Calculated properties

Within r²SCAN, gadolinium indate (space group Ibca, No. 73) is found to have a B_0 of 150 GPa. Within r2SCAN+rVV10, CdIn2SnAs4 (space group I-42m, No. 121) is found to have a B_0 of 59 GPa.